Computed values

bare anatase-phase TiO₂ (101) substrate, surface Ti atom (bonded to 5 O, and to F of the adsorbate; 0.6 Å below the adsorbate-free surface's top heavy atom) beside reacted SiF4 (split into F3Si (on O and Ti) and F (on Ti)), coverage 0.86 per nm² by HSE06 ΔSCF on r²SCAN+rVV10 geometries (remark: its lab check passed, but had no case like this; other products may be lower; less sure, as electrons probably drifted into a level that the hole pulls down; less sure for a transition metal in a compound) → Ti 2p3/2 binding energy shift relative to the substrate peak 0.53 eV
TiN(111), with a full layer of NH in the places of the next N, surface Ti atom (bonded to 3 N, and to 2 Cl of the adsorbate; 1.0 Å above the adsorbate-free surface's top heavy atom) beside reacted Cl2 (split into 2 × Cl (on Ti)), coverage 1.08 per nm² by RPBE ΔSCF on r²SCAN+rVV10 geometries (remark: its lab check passed, but had no case like this; an idealized termination; other products may be lower) → Ti 2p3/2 binding energy shift relative to the substrate peak 0.98 eV